{"formula": "LaAlO3 glass", "case": "reaction Al-O + H2O → Al-OH + H-O of one molecule with one Al-O bond, at one 1.71 Å bond picked for a low transition state, with the attacked Al bonded to 4 O, and the leaving O to 1 Al and 2 La at angles of 128° and 130° to the bond, at the transition state", "xc": "r2SCAN+rVV10", "remark": "a learned potential made the glass; other bonds change too; the attacked bond doesn't fully break", "Bader charge of the attacked Al [e]": 2.48, "Bader charge of the leaving O [e]": -1.53, "Bader charge of the molecule's O [e]": -1.42, "Bader charge of the transferred H [e]": 0.65}